cubic perovskite SrFeO3 (No. 221); vdW-DF2; near-Fermi-level density of states (DOS, window half-width ≈ 0.4 eV): 0.297 states/eV per atom; electron spin polarization in an energy window around EF: -40.94 %; highest spin moment of any atom: 2.740 Bohr magnetons [measured: ordered moment 2.7 μB (cubic perovskite, for Fe, 77 K, stoichiometric, helical order)]
W2Si (No. 140), V_W^×, 24-atom cell; r2SCAN; near-Fermi-level density of states (DOS, window half-width ≈ 0.4 eV): 0.516 states/eV per atom
MoSi2-type Ti2Pd (I4/mmm), Hf substituting for Ti, 1 in 18; r2SCAN; near-Fermi-level density of states (DOS, window half-width ≈ 0.4 eV): 0.690 states/eV per atom
CrMnAl (No. 107); optB88-vdW; near-Fermi-level density of states (DOS, window half-width ≈ 0.4 eV): 0.640 states/eV per atom
Cu2CoSiO5 (No. 12); PBEsol; near-Fermi-level density of states (DOS, window half-width ≈ 0.4 eV): 0.576 states/eV per atom; electron spin polarization in an energy window around EF: -32.83 %; highest spin moment of any atom: 2.498 Bohr magnetons
Ta4NiAl (No. 124); HSE06; near-Fermi-level density of states (DOS, window half-width ≈ 0.4 eV): 0.497 states/eV per atom
Y3Ir7Ni2 (No. 12), V_Y^× (20-fold site), 36-atom cell; HSE06; near-Fermi-level density of states (DOS, window half-width ≈ 0.4 eV): 0.626 states/eV per atom
MnAl (Pm-3m), Ni substituting for Mn, 1 in 16; rev-vdW-DF2; near-Fermi-level density of states (DOS, window half-width ≈ 0.4 eV): 1.088 states/eV per atom; electron spin polarization in an energy window around EF: -52.51 %; M_tot per cell: 29.6 Bohr magnetons; highest spin moment of any atom: 2.409 Bohr magnetons
B20 PtAl (P213), Ir substituting for Al, 1 in 32; HSE06; near-Fermi-level density of states (DOS, window half-width ≈ 0.4 eV): 0.207 states/eV per atom
SrPtZn (P-6m2), Ni substituting for Zn, 1 in 8; HSE06; near-Fermi-level density of states (DOS, window half-width ≈ 0.4 eV): 0.363 states/eV per atom
A15 V3Pd (No. 223), As_Pd, 12.5% As; mBEEF; near-Fermi-level density of states (DOS, window half-width ≈ 0.4 eV): 1.111 states/eV per atom
ZrFe5Ga7 (No. 5), V_Ga^× (next to 6 Fe, 7 Ga and 1 Zr), 26-atom cell; PBEsol (remark: doubtful: it relaxed to a cell whose proportions differ from the given one's by over 8%); near-Fermi-level density of states (DOS, window half-width ≈ 0.4 eV): 0.617 states/eV per atom; electron spin polarization in an energy window around EF: -21.91 %; M_tot per cell: 15.28 Bohr magnetons; highest spin moment of any atom: 1.979 Bohr magnetons
LaYAsSb (R3m), neutral Y-on-La antisite, 28-atom cell; HSE06; near-Fermi-level density of states (DOS, window half-width ≈ 0.4 eV): 0.090 states/eV per atom
Ca6ZnGa (No. 139), Ga_Zn^×, 32-atom cell; HSE12s; near-Fermi-level density of states (DOS, window half-width ≈ 0.4 eV): 0.630 states/eV per atom
TiCoSi (No. 189), Mn_Ti, 11.1% Mn; HISS; near-Fermi-level density of states (DOS, window half-width ≈ 0.4 eV): 0.255 states/eV per atom; electron spin polarization in an energy window around EF: -2.97 %; M_tot per cell: 14.16 Bohr magnetons; highest spin moment of any atom: 4.148 Bohr magnetons
YRh2PtB (No. 10), Hf_Y, 1 in 6; HSEsol; near-Fermi-level density of states (DOS, window half-width ≈ 0.4 eV): 0.254 states/eV per atom